Compound & Symmetry & System & Method & Drude plasma frequency [eV] \\
\hline
Ti-Cu-Be compound Ti$_{6}$Cu$_{8}$Be$_{15}$ & Fm-3m & - & r2SCAN, from the optical spectrum & 3.09 \\
Mg-Pd-Ga compound MgPd$_{4}$Ga$_{3}$ & Im-3m & - & r2SCAN, from the optical spectrum & 7.25 \\
ThCTe & C2/m & - & r2SCAN, from the optical spectrum & 2.49 \\
KNb$_{2}$O$_{5}$ (potassium niobium oxide) & I4$_{1}$/amd & - & r2SCAN, from the optical spectrum & 3.11 \\
Hg3AsF6 & Immm & - & r2SCAN, from the optical spectrum & 3.61 \\
TiAlB4 & P6/mmm & - & r2SCAN, from the optical spectrum & 5.34 \\
LiMgPdGe (lithium magnesium palladium germanide) & F-43m & - & r2SCAN, from the optical spectrum & 6.44 \\
PtGaGe & P4/nmm & wavelength: 1240, thickness: 10 & r2SCAN, from the optical spectrum & 6.42 \\
1T-palladium diselenide & - & - & r2SCAN+rVV10, from the optical spectrum & 4.51 \\
Li$_{4}$Zn$_{3}$Ge (lithium zinc germanide) & P-4m2 & - & r2SCAN, from the optical spectrum & 5.77 \\
CaAuZn & Pnma & - & r2SCAN+rVV10, from the optical spectrum & 5.00 \\
LiMg2In2 & Cmmm & - & r2SCAN, from the optical spectrum & 6.76 \\
Lu2Te & R-3m & - & r2SCAN+rVV10, from the optical spectrum & 3.32 \\
AgTcO$_{3}$ (silver technetium oxide) & Pm-3m & - & r2SCAN, from the optical spectrum & 3.98 \\
Ca$_{2}$Mo$_{3}$N$_{7}$ (calcium molybdenum nitride) & P-42$_{1}$m & wavelength: 555, thickness: 200 & r2SCAN, from the optical spectrum & 1.75 \\
IrPdB (iridium palladium boride) & Fdd2 & - & r2SCAN, from the optical spectrum & 3.34 \\